o-hafnia (space group Pca21), defect pair of an Al-for-Hf substitution and an Al-for-Hf substitution, charge -1, spin 1/2, about C1 symmetry, nucleus: Al with 5 O at 1.87 to 2.18 Å, part of the defect, 2.73 Å from the atom with the most spin; r²SCAN on HSE06 geometries (remark: this charge is never the stable one; the electron may be partly the host's own; the isotropic part lacks core polarization); a_iso(²⁷Al): -4.74 MHz; axial part b of the aluminum-27 hyperfine interaction (A∥ = A_iso + 2b): 0.53 MHz
aluminum nitride, defect pair of a Ge-for-Al substitution and a Mg-for-Al substitution, charge -1, spin 1/2, about C1 symmetry, nucleus: Al with 4 N at 1.83 to 1.91 Å, 3.21 Å from the atom with the most spin; PBEsol on HSE06 geometries (remark: this charge is never the stable one; rough, as it's sensitive to the k-mesh; the isotropic part lacks core polarization); a_iso(²⁷Al): 16.7 MHz; axial part b of the aluminum-27 hyperfine interaction (A∥ = A_iso + 2b): 1.20 MHz
θ-aluminum oxide, defect pair of a Mg-for-Al substitution and a Mg-for-Al substitution, charge 0, spin 1, on the Al site with 6 O at a mean 1.93 Å and the Al site with 6 O at a mean 1.93 Å, about Ci symmetry, nucleus: Al with 6 O at 1.87 to 1.96 Å, 1.96 Å from the atom with the most spin, mean of 2 alike; HSE06 (remark: the isotropic part lacks core polarization); a_iso(²⁷Al): -7.66 MHz; axial part b of the aluminum-27 hyperfine interaction (A∥ = A_iso + 2b): 0.53 MHz
rutile SnO2 (space group P42/mnm), Al on Sn's site next to Ga on Sn's site, charge -1, spin 1/2, about Cs symmetry, nucleus: Al with 6 O at 1.87 to 2.09 Å, part of the defect, 2.09 Å from the atom with the most spin; DD-PBE0 on HSE06 geometries (remark: the isotropic part lacks core polarization); a_iso(²⁷Al): -13.2 MHz; axial part b of the aluminum-27 hyperfine interaction (A∥ = A_iso + 2b): 0.96 MHz
hexagonal lanthana (space group P-3m1), defect pair of an Al-for-La substitution and a N-for-O substitution, charge 0, spin 1/2, on the O site with 6 La at a mean 2.73 Å, about Cs symmetry, nucleus: Al with 4 O at 1.79 to 1.81 Å, part of the defect, 3.57 Å from the atom with the most spin; HSE06 (remark: this charge is never the stable one; the isotropic part lacks core polarization); a_iso(²⁷Al): -1.79 MHz; axial part b of the aluminum-27 hyperfine interaction (A∥ = A_iso + 2b): 0.40 MHz
gallium(III) nitride, defect pair of an Al-for-Ga substitution and a Mg-for-Ga substitution, charge 0, spin 1/2, about C1 symmetry, nucleus: Al with 4 N at 1.85 to 1.91 Å, part of the defect, 3.8 Å from the atom with the most spin; DD-PBE0 on HSE06 geometries (remark: may not be the lowest state of this charge; not fully relaxed; the cell is far too small for this state; the isotropic part lacks core polarization); a_iso(²⁷Al): -3.80 MHz; axial part b of the aluminum-27 hyperfine interaction (A∥ = A_iso + 2b): 0.07 MHz